Computed values

Crystal; Space group; Case; Method; Remark; Result
Ti3Zn2O; P4132; (221) surface; r2SCAN; on the Zn side of (221), next to Ti; "dissociation barrier of adsorbed H2 (r2SCAN) 0.10 eV; H2 dissociated-state energy with the fragments next to each other (r2SCAN meta-GGA) -2.07 eV; transition-state energy E_TS for dissociative adsorption of H2 (r²SCAN) -0.29 eV"
orthorhombic NaSn3As3; Pmc21; (010)-oriented surface; r2SCAN; on (010), next to Na and Sn; "dissociation barrier of adsorbed H2 (r2SCAN) 1.53 eV; r2SCAN H2(g) dissociative chemisorption barrier 1.452 eV; transition-state energy E_TS for dissociative adsorption of H2 (r²SCAN) 1.45 eV"
tetragonal Ag2CdSiTe4; I-4; (110)-oriented surface; r2SCAN; on (110), next to Cd and Te; "dissociation barrier of adsorbed H2 (r2SCAN) 0.93 eV; r2SCAN H2(g) dissociative chemisorption barrier 0.879 eV; transition-state energy E_TS for dissociative adsorption of H2 (r²SCAN) 0.88 eV"
monoclinic Y4C7; P21/c; (10-2)-oriented surface; r2SCAN; on (10−2), next to C and Y; "dissociation barrier of adsorbed H2 (r2SCAN) 0.33 eV; r2SCAN H2(g) dissociative chemisorption barrier 0.18 eV; H2 dissociated-state energy with the fragments next to each other (r2SCAN meta-GGA) -0.72 eV; transition-state energy E_TS for dissociative adsorption of H2 (r²SCAN) 0.18 eV"
monoclinic MgZn2Te3; Cc; (010)-oriented surface; r2SCAN; on (010), next to Te and Zn; "dissociation barrier of adsorbed H2 (r2SCAN) 1.38 eV; r2SCAN H2(g) dissociative chemisorption barrier 1.281 eV; H2 dissociated-state energy with the fragments next to each other (r2SCAN meta-GGA) 1.15 eV; transition-state energy E_TS for dissociative adsorption of H2 (r²SCAN) 1.28 eV"
La2SnAs; Cmcm; (111) surface; r2SCAN; on (111), next to La and Sn; "dissociation barrier of adsorbed H2 (r2SCAN) 0.31 eV; r2SCAN H2(g) dissociative chemisorption barrier 0.14 eV; H2 dissociated-state energy with the fragments next to each other (r2SCAN meta-GGA) -0.05 eV; transition-state energy E_TS for dissociative adsorption of H2 (r²SCAN) 0.14 eV"
cubic Zr4BN3; Pm-3m; (100)-oriented surface; r2SCAN; on the Zr2BN side of (100), next to B and Zr; "dissociation barrier of adsorbed H2 (r2SCAN) 0.53 eV; r2SCAN H2(g) dissociative chemisorption barrier 0.335 eV; H2 dissociated-state energy with the fragments next to each other (r2SCAN meta-GGA) 0.13 eV; transition-state energy E_TS for dissociative adsorption of H2 (r²SCAN) 0.34 eV"
Sc6S5; C2/m; (10-1) surface; r2SCAN; on (10−1), next to Sc; "dissociation barrier of adsorbed H2 (r2SCAN) 0.36 eV; r2SCAN H2(g) dissociative chemisorption barrier 0.18 eV; H2 dissociated-state energy with the fragments next to each other (r2SCAN meta-GGA) -1.12 eV; transition-state energy E_TS for dissociative adsorption of H2 (r²SCAN) 0.18 eV"
orthorhombic ordered V5Ge1.5Si1.5; Fmm2; (100)-oriented surface; r2SCAN; on (100), next to V; "dissociation barrier of adsorbed H2 (r2SCAN) 0.04 eV; H2 dissociated-state energy with the fragments next to each other (r2SCAN meta-GGA) -1.02 eV; transition-state energy E_TS for dissociative adsorption of H2 (r²SCAN) -0.46 eV"
orthorhombic Hf4GaN2; Cmcm; (130)-oriented surface; r2SCAN; on (130), next to Hf; "dissociation barrier of adsorbed H2 (r2SCAN) 0.04 eV; transition-state energy E_TS for dissociative adsorption of H2 (r²SCAN) -0.34 eV"
Hf3Zr5N8; R-3m; (01-12) surface; r2SCAN; on the HfZr3N4 side of (01−12), next to Zr; "dissociation barrier of adsorbed H2 (r2SCAN) 0.48 eV; r2SCAN H2(g) dissociative chemisorption barrier 0.294 eV; transition-state energy E_TS for dissociative adsorption of H2 (r²SCAN) 0.29 eV"
tetragonal Sr3Nb2O7; I4/mmm; (001)-oriented surface; r2SCAN; on (001), next to O and Sr; "dissociation barrier of adsorbed H2 (r2SCAN) 0.15 eV; r2SCAN H2(g) dissociative chemisorption barrier 0.007 eV; H2 dissociated-state energy with the fragments next to each other (r2SCAN meta-GGA) -0.07 eV; transition-state energy E_TS for dissociative adsorption of H2 (r²SCAN) 0.01 eV"
orthorhombic Hf3GeN; Cmcm; (130)-oriented surface; r2SCAN; on (130), next to Hf; "dissociation barrier of adsorbed H2 (r2SCAN) 0.10 eV; H2 dissociated-state energy with the fragments next to each other (r2SCAN meta-GGA) -1.10 eV; transition-state energy E_TS for dissociative adsorption of H2 (r²SCAN) -0.25 eV"